First-principles data

HSE06 hybrid DFT gives ordered Hf0.5Zr0.5O2 (space group No. 141) a calculated bandgap energy of 5.19 eV.